DFT results

lithium rhodate(IV) (#12), u: 2.7, bands: r2scan, kelvin: 600 | r2SCAN+DMFT on the frontier bands at 600 K with U = 2.7 eV, paramagnetic | paramagnetic gap from DMFT on the frontier bands 0.0 eV | single-axis long-lived local moment of the paramagnetic phase with the frontier bands treated in DMFT 0.9 Bohr magnetons
Ir2MnSn (I4/mmm) | r2SCAN meta-GGA | modulus of elasticity in shear 87 GPa | modulus of elasticity 231 GPa
pyrochlore Sc₂Mn₂O₇ | LDA+U, by the generalised Bloch theorem | spin-spiral stabilisation energy relative to the most stable collinear order (generalised Bloch theorem) 0.0 meV per magnetic atom
Fe₁₂Si₂O₂₃H₂ (#5) | r2SCAN+U+rVV10 | volumetric mass density 4.39 g/cm3 | energy relative to competing phases 34 meV/atom
Mo2Sb3P2 (P4/mmm) | r2SCAN+rVV10 | volumetric mass density 7.36 g/cm3 | energy relative to competing phases 359 meV/atom | atomisation energy per atom 3.98 eV per atom | N(E_F) 0.62 per eV per atom
AlNiBO₄ (#62) | r2SCAN+U | modulus of elasticity in shear 123 GPa | modulus of elasticity 308 GPa
ScBO3 (P21) | r2SCAN meta-GGA | magnetic moment 0.00 Bohr magnetons per atom
HfTaC2 (R-3m) | derived from VASP (r2SCAN) and from the RPA on formation and cohesion (on r2SCAN's orbitals) | discrepancy in energy of formation between the random-phase approximation and the exchange-correlation functional 0.00 eV per atom
(101̄)-oriented V₅O₆ surface (#12) | r2SCAN meta-GGA | surface energy σ 1.36 J/m2
2H-NbSe2 (P63/mmc) | r2SCAN+rVV10 | calculated band gap of the free-standing monolayer 0.09 eV
Mg₂BO₄H (#33) | the RPA on the volume (on r2SCAN's orbitals) | volume in the random-phase approximation 8.76 Å³ per atom
AlHfBa (#47) | r2SCAN meta-GGA | volumetric mass density 5.49 g/cm3 | energy relative to competing phases 76 meV/atom | atomisation energy per atom 4.24 eV per atom | N(E_F) 0.56 per eV per atom
(012)-oriented cobalt monosilicide surface (#14), spin-paired calculation | r2SCAN meta-GGA | surface energy σ 2.15 J/m2
Fe₂ZnGeN₄ (#24) | r2SCAN meta-GGA | volumetric mass density 5.68 g/cm3 | energy relative to competing phases 21 meV/atom | atomisation energy per atom 4.45 eV per atom
AgCaTe₂ (#1) | r2SCAN meta-GGA | magnetic moment 0.00 Bohr magnetons per atom
(110)-oriented Mn₅Ta₄Li₆H₃₀ surface (#82), spin-paired calculation | r2SCAN meta-GGA | surface energy σ 0.96 J/m2
cesium cyanide (#160) | r2SCAN meta-GGA | volumetric mass density 3.46 g/cm3 | energy relative to competing phases 89 meV/atom | atomisation energy per atom 4.74 eV per atom; vs experimental value: CsCN (Pm-3m): density 3.34 g/cm³
NiBTe₃ (#2) | r2SCAN meta-GGA | enthalpy of formation -0.08 eV per atom
FePd3Ga4 (R3), double counting: fixed, bands: pbesol, kelvin: 600 | PBEsol+DMFT at 600 K with a fixed double counting | proportion of states on the magnetic ions at the poorer edge of the DMFT band gap, defined as 0 if the gap is absent or set by a broad band 0.00 %
TiMnCaN₃ (#12) | r2SCAN+U | magnetic moment 0.00 Bohr magnetons per atom
ordered K₀.₈Li₀.₂TiF₄ (#65) | r2SCAN+U | volumetric mass density 3.37 g/cm3 | energy relative to competing phases 48 meV/atom
MoNiN₂ (#194), double counting: fixed, bands: r2scan, kelvin: 600 | r2SCAN+DMFT at 600 K with a fixed double counting | proportion of states on the magnetic ions at the poorer edge of the DMFT band gap, defined as 0 if the gap is absent or set by a broad band 0.00 %
Sc₂Ni₂Te₅ (#8) | r2SCAN+rVV10 | largest site-resolved magnetic moment 0.96 Bohr magnetons | magnetization 0.00 T | abs((N_↑ − N_↓)/(N_↑ + N_↓)) at E_F 17 %
P₂S₇ (#14) | r2SCAN+rVV10 | enthalpy of formation -0.17 eV per atom